Ir₂CoPt in No. 160
functional: r2SCAN meta-GGA
theoretical VBM–CBM gap: 0.0 eV

BaCaCdPAs in Cmc21, (100) surface, 8.7 Å film
functional: BEEF-vdW
remark: doubtful: it includes the strain energy of another functional's geometry
specific surface energy: 0.8 J/m^2

Mo₃VS₆Se₂ in No. 6, neutral Se on the S site (site 2 of 6), 24-atom cell, from the pure elements
functional: DFT-LDA
remark: doubtful: it includes the strain energy of another functional's geometry
formation energy E_f: 0.6 eV

A15 Ta₃Sn
functional: optB88-vdW
mean density of states in a window of roughly ±0.4 eV centred on E_F: 1.055 states/eV per atom